crystal  symmetry  case  experiment  functional  remark  result
4H-ZnS  P63mc  +1.5% biaxial strain in the (0001) plane, other dimensions held  unstrained ZnS (4H, P63mc): band gap 3.85 eV  GLLB-SC  -  calculated energy band gap 3.79 eV
La1 Pt3 Zn2  #65  +1.6% uniaxial strain along [010]  -  PBEsol  -  V/N 17.8 A^3/atom
TaNbO5  C2/m  +2% uniaxial strain along [010]  -  PBE  -  V/N 14.3 A^3/atom
Se5 Ta2  #65  at 0.5 GPa  -  PBE  -  largest Ta–ligand distance in the first coordination shell 2.659 Å; ΔV/V -0.833 %
C3 Ge1 Ta4  #215  -  -  PET-OMAD-S (machine-learned potential)  without LO-TO splitting  highest Γ-point phonon frequency 683 1/cm
stannous oxide  -  freestanding sheet  -  HSE06@PBE  -  valence band maximum below the vacuum level 6.03 eV
Na2VAlO4  C2/m  spins alternating (010) planes  -  r2SCAN  doubtful: it includes the strain energy of another functional's geometry  energy relative to the ferromagnetically initialized configuration -0.12 meV per V atom
Cu1 Lu3 S3 Te2  #189  -  -  PBEsol  -  directionally averaged hole effective mass (harmonic mean) 0.544 m_e
Mo2Ru3  R-3m  -  -  PBE  -  cell length a 2.746 Å; unit-cell parameter c 33.66 Å; D_calc 11.22 g cm⁻³; average nearest-neighbor distance 2.738 Å; shortest center-to-vertex distance in the Ru coordination polyhedron 2.729 Å; largest Ru–ligand distance in the first coordination shell 2.761 Å
WTi3O8  P2/m  at 2.5 GPa  -  LDA (VWN)  -  N(E) within ~0.4 eV of EF 0.390 states/eV per atom
Co1 Pt1 Si4  #166  -  -  PET-OMat-S (machine-learned potential)  -  VRH shear modulus G 41.80 GPa; aggregate Young's modulus Y (VRH) 114.9 GPa; elastic constant C11 218.3 GPa; elastic constant C12 113.9 GPa; elastic constant C13 119.2 GPa; elastic constant C33 226.9 GPa
Ag3BSe3  R-3c  -  -  SevenNet-0 (machine-learned potential)  doubtful: it relaxed to a cell whose proportions differ from the given one's by over 8%  elastic constant C44 12.63 GPa; isotropic Poisson ratio (VRH) 0.387; longitudinal sound speed in the polycrystalline material 3.007 km/s; polycrystalline transverse sound velocity 1.290 km/s; θD from elastic constants 149.4 K
Ba2ZrSnO6  P4/mmm  +3% uniaxial strain along [001], other dimensions held  -  LDA  -  CBM effective mass 0.30 m_e
Ba2 O6 Sn1 Ti1  #225  +1.5% biaxial strain in the (110) plane  -  PBE  -  calculated energy band gap 2.46 eV
As1 Ga6 Sb5  #8  +0.5% biaxial strain in the (001) plane  -  r2SCAN  -  cell length a 18.70 Å; length of lattice vector b 4.313 Å; unit-cell parameter c 8.563 Å; D_calc 5.447 g cm⁻³; average nearest-neighbor distance 2.594 Å; shortest center-to-vertex distance in the Ga coordination polyhedron 2.494 Å
Hf1 Se8 Ti2 Zr1  #25  +3.6% shear strain between [100] and [010]  -  PBE+D3(BJ)  -  energy difference ΔE with respect to the unstrained lattice 2.832 meV/atom; σ_shear 1.049 GPa
Ag1 Al3 Ni1  #156  -  -  PBE  -  formation energy from the elements -0.30 eV/atom
Ag1 La1 O2  #194  at 20 GPa  -  SevenNet-l3i5 (machine-learned potential)  -  V/N 16.8 A^3/atom
cubic SZO  #221  -  -  PBE  without LO-TO splitting  highest Γ-point phonon frequency 536 1/cm
Mo1 Nb1 Se4  #187  at 8 GPa  -  PBE+rVV10L  -  N(E) within ~0.2 eV of EF 0.430 states/eV per atom
Hf1 Nb1 O8 Ti2  #65  -  -  r2SCAN  -  maximum site-projected spin moment 0.333 Bohr magnetons
Zn4SeS3  P-43m  at 10 GPa  -  PBEsol  -  static relative permittivity 8.3
anatase TiO2  I41/amd  -  -  GFN1-xTB (tight binding)  -  energy relative to the rutile phase 68.00 meV/atom
ZrMoN2  C2/m  +1.6% biaxial strain in the (001) plane  -  PBE  -  calculated energy band gap 0.00 eV
Pb1 Si1 Sn2  #11  -  -  r²SCAN+rVV10  doubtful: it includes the strain energy of another functional's geometry  formation energy from the elements 0.21 eV/atom
Hf1 S1 Se1  #160  -  -  PBE+D3(BJ)  -  V/N 22.8 A^3/atom
CdI2-type magnesium bromide  #164  +0.5% biaxial strain in the (0001) plane  -  PET-OMat-S+D3(BJ) (machine-learned potential)  -  energy difference ΔE with respect to the unstrained lattice 0.340 meV/atom; average in-plane stress (tensile positive) 0.405 GPa
PbCP2H5I3  Amm2  -  -  PBE+D3(BJ)  -  directionally averaged hole effective mass (harmonic mean) 0.730 m_e
CdSbGaS4  I-4  -  -  PET-OMAD-S (machine-learned potential)  -  elastic constant C11 42.10 GPa; elastic constant C12 33.04 GPa; elastic constant C13 20.16 GPa; elastic constant C33 37.00 GPa; elastic constant C44 -53.84 GPa
As2 Ca1 Co1 Ni1  #119  +2% biaxial strain in the (110) plane, other dimensions held  -  LDA  -  net magnetic moment μ 0.10 Bohr magnetons per atom
CsPbCl3  I4/mcm  -  -  PBE+D3  -  formation energy from the elements -1.73 eV/atom
lead diselenite  #14  -0.5% uniaxial strain along [010]  -  PBEsol  doubtful  CBM effective mass 1.95 m_e